First-principles data

crystal  space group  case  method  remark  E_form [eV]
Mn2AuC  P63/mmc  neutral Au vacancy, 32-atom cell, from the pure elements  PET-OMat-S (machine-learned potential)  -  1.12
BaOsFeO6  P312, No. 149  F_{i}^{0} defect, 27-atom cell, from the pure elements  r2SCAN+rVV10  doubtful: it includes the strain energy of another functional's geometry  -1.97
Zr4ZnGa  I422, No. 97  Zr_{i}^{0} defect, 24-atom cell, from the pure elements  r2SCAN+rVV10+SOC  doubtful: it includes the strain energy of another functional's geometry  3.74
Sr2Ti2O5  P4/mmm  neutral O vacancy (site 1 of 2), 36-atom cell, from the pure elements  r2SCAN+rVV10  -  5.63
In5Te6  C2/m, No. 12  C_{i}^{0} defect, 33-atom cell, In-rich  HSE06  doubtful: it includes the strain energy of another functional's geometry  3.58
BeHgGeSe4  I-4, No. 82  Va_{Ge}^{0} defect, 35-atom cell, from the pure elements  HSE06  doubtful: it includes the strain energy of another functional's geometry  4.87
ordered W0.8Mo0.2GeSi  Cm, No. 8  Va_{Ge}^{0} defect (next to 2 Ge, 3 Si and 5 W), 30-atom cell, from the pure elements  PBEsol  -  1.92
Sc2Ge2Te5  R3m, No. 160  Va_{Ge}^{0} defect (site 2 of 2), 36-atom cell, from the pure elements  rVV10  -  0.78
FeCoSi  P-62m, No. 189  Va_{Fe}^{0} defect, 27-atom cell, from the pure elements  PET-OMat-S (machine-learned potential)  -  1.44
Zr2MoB6  P6/mmm  neutral B vacancy, 27-atom cell, from the pure elements  HSE06  doubtful: it includes the strain energy of another functional's geometry  2.04
In2GaAs2Sb  Pmm2, No. 25  Va_{As}^{0} defect (site 3 of 4), 24-atom cell, from the pure elements  MACE-MPA-0 (machine-learned potential)  -  2.08
TiCo4Pt  F-43m, No. 216  Va_{Co}^{0} defect, 24-atom cell, from the pure elements  r2SCAN+rVV10  doubtful  1.11
CaLaInSn  F-43m  neutral Sn-on-Ca antisite, 32-atom cell, from the pure elements  PBEsol  doubtful  0.77
BiSF  Pnma, No. 62  F_{i}^{0} defect, 24-atom cell, from the pure elements  rVV10  -  -0.67
PtAg15  P-6m2  neutral Ag interstitial, 32-atom cell, Ag-rich  PET-MAD-S 1.6 (machine-learned potential)  -  3.46
Mg5AgZn2  Fmmm, No. 69  Va_{Mg}^{0} defect (14-fold site), 32-atom cell, from the pure elements  MACE-MPA-0 (machine-learned potential)  -  0.97
Cu6BiO8  Fm-3m, No. 225  Va_{Cu}^{0} defect, 30-atom cell, from the pure elements  PBEsol  -  1.18
SrCa2Pt  Pnma, No. 62  O_{i}^{0} defect, 32-atom cell, from the pure elements  PBEsol  -  -5.21
In4Al3As4Sb3  Imm2  neutral Al vacancy (site 1 of 3), 28-atom cell, from the pure elements  PBEsol  doubtful  2.55
Pt4Ag5  I4/mmm, No. 139  Va_{Pt}^{0} defect, 27-atom cell, Ag-rich  PBEsol  -  1.08
HfTaFe4  F-43m  neutral Hf vacancy, 24-atom cell, from the pure elements  HSE06  doubtful: it includes the strain energy of another functional's geometry  3.78
Y2Ru3CoSi4  P-4m2  neutral Y interstitial, 30-atom cell, from the pure elements  r2SCAN+rVV10  -  5.79
TaNbMoMn  F-43m  neutral Mn vacancy, 32-atom cell, from the pure elements  PET-OMat-S (machine-learned potential)  -  2.78
HgGeF6  R-3, No. 148  Ge_{Hg}^{0} defect, 32-atom cell, from the pure elements  HSE06  doubtful: it includes the strain energy of another functional's geometry  -1.28